First-principles data

formula & system & functional & remark & result \\
\hline
bare tungsten(110) & reaction C5H7N2* + H2 → IMe + H* at a full inhibitor layer of 1,3-dimethylimidazol-2-ylidene (bound by IMe → C5H7N2* + ½ H2; 3.4 per nm²), supercell area of 1.48 nm² & r2SCAN+rVV10 & this method missed its lab check on layers' densities and losses & reaction energy (from the separated reactants to the adsorbed products) -0.36 eV; reaction energy (from the separated reactants to the separated products) 1.59 eV; desorption energy of the gaseous product 1.95 eV \\
bare (100) face of TiN & reaction [C2H4S2]H* + MoO2Cl2 → [C2H4S2]MoO2Cl* + HCl at a full inhibitor layer of 1,2-ethanedithiol (bound by ethanedithiol → C2H5S2* + ½ H2; 3.4 per nm²), supercell area of 1.78 nm² & r2SCAN+rVV10 & not checked against measurements; the reference layer relaxed to a lower form & reaction energy (from the separated reactants to the separated products) -0.53 eV \\
bare copper(110) & reaction Ru(tmm)(CO)3 → Ru(tmm)(CO)2* + CO* (Ru(tmm)(CO)3 = tricarbonyl(trimethylenemethane)ruthenium) at a full inhibitor layer of aniline (bound by aniline → C6H6N* + ½ H2; 3.7 per nm²), supercell area of 1.08 nm² & r2SCAN+rVV10 & not checked against measurements & reaction energy (from the separated reactants to the adsorbed products) -0.03 eV \\
bare a-HfO2 & reaction Hf(MeCp)2Me(OMe) → Hf(MeCp)2(OMe)* + Me* (Hf(MeCp)2Me(OMe) = methoxo(methyl)bis(methylcyclopentadienyl)hafnium), supercell area of 1.19 nm² & rev-vdW-DF2//r2SCAN+rVV10 & not checked against measurements; one patch of a glass that a learned potential made & reaction energy (from the separated reactants to the adsorbed products) -2.38 eV \\
Si(100)-(2×1), with one H on each dimer atom, carrying the product of Mo(C6H6)2 → Mo(C6H6)* + C6H6 & reaction Mo(C6H6)* + H2 → Mo(H2)* + C6H6 (with further changes of bonds, with the co-reactant's H-H bond parted), 1.18 nm² cell & HSE06-D3(BJ)//r2SCAN+rVV10 & not checked against measurements; other bonds change too; the precursor's own reaction is doubtful; the reference surface isn't in its lowest form; the reference surface relaxed to a lower form & reaction energy (from the separated reactants to the separated products) 1.69 eV \\
bare cubic TaN(100), distorted & reaction Hf(NMe2)4 → Hf(NMe2)3* + NMe2* (Hf(NMe2)4 = tetrakis(dimethylamido)hafnium) at a full inhibitor layer of 3-hexyne (bound by hexyne → C6H9* + ½ H2; 3.2 per nm²), less one molecule per cell,, 1.54 nm² cell & r2SCAN+rVV10 & not checked against measurements; its electronic state is in doubt; the ideal slab's distortion is peculiar to this cell & reaction energy (from the separated reactants to the adsorbed products) -0.18 eV \\
bare ruthenium(0001) & reaction C11H19O2* + H2 → Hthd + H* at a full inhibitor layer of 2,2,6,6-tetramethyl-3,5-heptanedione (enol) (bound by Hthd → C11H19O2* + ½ H2; 1.9 per nm²), supercell area of 1.57 nm² & RPBE//r2SCAN+rVV10 & r2SCAN+rVV10 missed its lab check on layers' densities and losses & reaction energy (from the separated reactants to the adsorbed products) -0.07 eV; reaction energy (from the separated reactants to the separated products) -3.13 eV; reaction energy (from the separated reactants to the separated products, with the surface annealed) -3.34 eV; desorption energy of the gaseous product -3.06 eV \\
hydroxylated monoclinic ZrO2(-111), with 4.5 bridging OH per nm², carrying the product of O-H* + Mo(NMe2)4 → O-Mo(NMe2)3* + HNMe2 & reaction Mo(NMe2)3* + H2 → MoH(NMe2)2* + HNMe2 (with further changes of bonds), supercell area of 1.33 nm² & ωB97M-V//r2SCAN+rVV10 & not checked against measurements; other bonds change too; the precursor's own reaction is doubtful & reaction energy (from the separated reactants to the separated products) 0.88 eV \\
a-MoO3 with 4.1 OH/nm² (Mo native oxide model) & reaction [C4H10O3P]* + Ru(tmm)(CO)3 → [C4H10O3P]Ru(tmm)(CO)2* + CO (Ru(tmm)(CO)3 = tricarbonyl(trimethylenemethane)ruthenium) at a full inhibitor layer of butylphosphonic acid (bound by BuPO3H2 + OH* → PC4H10O3* + H2O; 3.4 per nm²), less one molecule per cell,, supercell area of 1.46 nm² & HSE06-D3(BJ)//r2SCAN+rVV10 & not checked against measurements; its electronic state is in doubt; may be too low, as electrons probably enter the slab's coarsely sampled conduction band; one patch of a glass that a learned potential made; the reference layer relaxed to a lower form & reaction energy (from the separated reactants to the adsorbed products) 0.70 eV; reaction energy (from the separated reactants to the separated products) 1.02 eV \\
non-crystalline RuO2 skin on Ru(0001) carrying 3.8 OH groups per nm² (native oxide of ruthenium, modelled) & reaction O-H* + Mo(NMe2)4 → O-Mo(NMe2)3* + HNMe2 (Mo(NMe2)4 = tetrakis(dimethylamido)molybdenum), supercell area of 1.57 nm² & r2SCAN+rVV10 & not checked against measurements; one patch of a glass that a learned potential made & reaction energy (from the separated reactants to the adsorbed products) -3.94 eV; reaction energy (from the separated reactants to the separated products) -3.67 eV; reaction energy (from the separated reactants to the separated products, with the surface annealed) -3.81 eV; desorption energy of the gaseous product 0.28 eV \\
bare cobalt(0001) & reaction CoCp(CO)2 → Co(CO)2* + C5H5* (CoCp(CO)2 = dicarbonyl(cyclopentadienyl)cobalt) at a full inhibitor layer of acetylacetone (enol) (bound by Hacac → C5H7O2* + ½ H2; 2.7 per nm²), less one molecule per cell,, supercell area of 1.47 nm² & optB88-vdW//r2SCAN+rVV10 & not checked against measurements; other bonds change too & reaction energy (from the separated reactants to the adsorbed products) -1.19 eV \\
a-Si3N4 surface at coverages of 4.3 nm⁻² for F and 4.3 nm⁻² for NH & reaction N-H* + Hf(OtBu)4 → N-Hf(OtBu)3* + tBuOH (Hf(OtBu)4 = tetrakis(tert-butoxo)hafnium), supercell area of 1.16 nm² & optB88-vdW//r2SCAN+rVV10 & not checked against measurements; its edge-sharing tetrahedra may be unusually reactive; one patch of a glass that a learned potential made; the slab has a lower form & reaction energy (from the separated reactants to the adsorbed products) -1.59 eV; reaction energy (from the separated reactants to the separated products) -0.65 eV; desorption energy of the gaseous product 0.94 eV \\
dried amorphous SiO2, with strained, exposed Si and 1.4 free OH per nm² & reaction O-H* + RuCp2 → O-Ru(C5H5)* + CpH (RuCp2 = bis(cyclopentadienyl)ruthenium), 1.45 nm² cell & r2SCAN+rVV10 & not checked against measurements; one patch of a glass that a learned potential made; the slab has a lower form & reaction energy (from the separated reactants to the adsorbed products) 0.40 eV; reaction energy (from the separated reactants to the separated products) 2.07 eV; desorption energy of the gaseous product 1.67 eV \\
a-Si2N2O with NH2, OH and NH surface densities of 1.7, 3.4 and 3.4 nm⁻² & reaction O-[C3H9Si]* + Hf(NMe2)4 → O-Hf(NMe2)3* + [C3H9Si]NMe2 (Hf(NMe2)4 = tetrakis(dimethylamido)hafnium) at a full inhibitor layer of (dimethylamino)trimethylsilane (bound by SiMe3(NMe2) + H* → SiC3H9* + C2H7N; 2.5 per nm²), supercell area of 1.18 nm² & HSE06-D3(BJ)//r2SCAN+rVV10 & not checked against measurements; its edge-sharing tetrahedra may be unusually reactive; one patch of a glass that a learned potential made; the slab has a lower form & reaction energy (from the separated reactants to the adsorbed products) 1.49 eV; reaction energy (from the separated reactants to the separated products) -0.29 eV \\
Cu2O(100) surface bearing 5.6 bridging OH groups per nm², representing the native oxide of copper & reaction O-H* + MoO2(acac)2 → O-MoO2(acac)* + Hacac (MoO2(acac)2 = bis(acetylacetonato)dioxomolybdenum), supercell area of 1.43 nm² & r2SCAN+rVV10 & not checked against measurements; a structure isn't fully relaxed & reaction energy (from the separated reactants to the adsorbed products) -1.34 eV; desorption energy of the gaseous product 0.52 eV \\
bare molybdenum(110) & reaction MoF6 → MoF4* + F* + F* at a full inhibitor layer of ethanol (bound by EtOH → C2H5O* + ½ H2; 5.9 per nm²), supercell area of 1.54 nm² & r2SCAN+rVV10 & not checked against measurements; the inhibitors move aside, over an unknown barrier & reaction energy (from the separated reactants to the adsorbed products) -4.24 eV \\